Task: estimate the HISS result for EuHBr(100) surface (space group P4/nmm, No. 129) (4.1 Å film).
Answer: electron affinity 2.32 eV

Q: What does rSCAN give for a neutral vacancy on the Al sublattice (V_Al) in Al₂Ti (space group I4/mmm, No. 139) (27-atom cell, Ti-rich) (remark: doubtful: it includes the strain energy of another functional's geometry)?
A: The formation energy is 1.16 eV.

Task: estimate the HSE06 result for SrTeO₄(001) surface (space group P2/c, No. 13) (10.6 Å film).
Answer: calculated band gap 3.95 eV

Q: What does PBEsol give for Co₂CaP₂(100) surface (space group I4/mmm, No. 139) (3.8 Å film)?
A: The mean distance to the nearest neighbour is 2.255 Å, the distance between the film's outermost nuclei is 2.113 Å and the shortest distance between two atoms is 2.130 Å.

Q: What does r2SCAN+rVV10 give for a Co atom occupying a Pt lattice site (Co_Pt) (3-fold site) in Pt₂S₃ (space group R3̄m, No. 166) (1 in 12)?
A: The density of states within about 0.4 eV of the Fermi level is 0.243 states/eV per atom.

Q: What does r2SCAN give for VLiRb₂S₄(010) surface (space group Fddd, No. 70) (13.0 Å film)?
A: The calculated band gap is 1.41 eV.

Task: estimate the r2SCAN result for As substituting for Al in double perovskite Sr2AlTaO6 (space group Fm-3m) (1 in 4).
Answer: lattice constant a 7.883 Å, mean distance from the doped site to its 6 nearest neighbours 2.065 Å and change in volume per atom 3.437 %

Q: What does r2SCAN+D3(BJ)-ATM give for an Au atom occupying a Mg lattice site (Au_Mg) in MgLi₂Br₄ (space group Cmmm, No. 65) (1 in 8)?
A: The net spin moment of the cell is 1 μB and the largest spin moment on one atom is 0.400 μB.

Task: estimate the PBEsol result for Ir₆Zr₂B (space group P4/mmm, No. 123).
Answer: density of states within about 0.4 eV of the Fermi level 0.389 states/eV per atom

Q: What does LDA give for HfCaO₃(0001) surface (space group R3̄, No. 148) (10.1 Å film)?
A: The ionization energy is 4.48 eV.

Q: What does r2SCAN give for Al₃CaGe (space group P1, No. 1)?
A: The density of states within about 0.4 eV of the Fermi level is 0.397 states/eV per atom.

Task: estimate the r2SCAN result for a neutral native O interstitial (Oᵢ) in Hf₂CaSrO₆ (space group Imm2, No. 44) (30-atom cell).
Answer: largest shift of a host atom 0.565 Å

Q: What does PBEsol+DMFT give for PdNi3 (space group R-3m)?
A: The largest lasting moment of a d shell in the paramagnet is 0.446 μB, the largest instantaneous moment of a d shell is 1.054 μB and the mass enhancement of the quasiparticles is 2.596.

Task: estimate the r2SCAN result for a Ta atom occupying a Ti lattice site (Ta_Ti) (site 3 of 3) in PtTi₃Si₄ (space group Pm, No. 6) (1 in 12).
Answer: density of states within about 0.4 eV of the Fermi level 0.552 states/eV per atom

Q: What does PBEsol give for ZnAg₄Mg₂Ba (space group R3̄m, No. 166)?
A: The density of states within about 0.4 eV of the Fermi level is 0.426 states/eV per atom.

Q: What does r2SCAN give for ZnCu₂SiO₄(010) surface (space group C2/m, No. 12) (5.6 Å film)?
A: The electron affinity is 3.60 eV.